Calculated properties

B2 TiRe was studied in r2SCAN, where its E_form equals -0.43 eV per atom. Within r2SCAN, Ti5Co8Rh2In5 (space group I4/m) is found to have an E_form of -0.36 eV per atom. Within r2SCAN, CoVWN4 (space group P3m1) is found to have an E_form of -0.52 eV per atom. Within r2SCAN, SrNb2O5 (space group P2/m) (spin-paired calculation) is found to have an E_form of -3.00 eV per atom. BaVO3 (space group P63/mmc) was studied in r2SCAN, where its E_form equals -2.96 eV per atom. Within r2SCAN+rVV10, RuSe2 (ruthenium diselenide) (space group P21/m) is found to have an E_form of -0.41 eV per atom. When RuSe2 (pyrite type, Pa-3) is measured, the formation enthalpy is -161.5 kJ/mol, or -0.5579 eV/atom (298 K). KOsBeH7 (space group P63mc) was studied in r2SCAN, where its E_form equals -0.10 eV per atom. NiCO3·5H2O (space group P1) was studied in r2SCAN+rVV10, where its E_form equals -1.13 eV per atom. Cu4OI2 (space group I-42m) was studied in r2SCAN+rVV10, where its E_form equals -0.23 eV per atom. NaAgO2 (space group P21/c) was studied in r2SCAN, where its E_form equals -0.76 eV per atom. LaMgNiN3 (space group I4mm) was studied in r2SCAN, where its E_form equals -0.64 eV per atom. Ba2La2NiAs4 (space group Fd-3m) was studied in r2SCAN, where its E_form equals -1.27 eV per atom.